Computed values

| compound | symmetry | system | functional | result |
|---|---|---|---|---|
| ordered Ga0.5Al0.5N | No. 122 | - | r2SCAN | pressure coefficient dω/dp of the highest optical phonon 5.0 cm-1/GPa; −∂ln ν/∂ln V for the topmost phonon mode 1.42; minimum mode Grüneisen parameter for frequencies at or above 50 cm-1 0.33; bulk modulus B 204 GPa |
| pyrochlore Hg2Ni2OF6 | - | - | r2SCAN+U | distance to the convex hull 0.0 meV/atom; crystallographic density D_x 7.74 g/cc; SOC-corrected formation energy -1.832 eV per atom |
| Mg2InSbO6 | No. 146 | for T = 300 K | r2SCAN | phonon thermal conductivity (κ_ph) 12 W m⁻¹ K⁻¹; κ_L (isotopically pure) 12 W m⁻¹ K⁻¹; lattice thermal conductivity κ_L for 100 nm grains 6.2 W m⁻¹ K⁻¹; lattice thermal diffusivity 4.2 mm²/s; C_V/V 2.75 MJ/(m³ K); heat-capacity-weighted mean anharmonic linewidth relative to frequency (%) 1.2 |
| Ba6PtTi5O18 | No. 156 | for T = 300 K | r2SCAN | lattice contribution to the thermal conductivity parallel to a 2.5 W m⁻¹ K⁻¹; lattice thermal conductivity κ_l in the b direction 2.5 W m⁻¹ K⁻¹; lattice thermal conductivity κ_l in the c direction 2.2 W m⁻¹ K⁻¹ |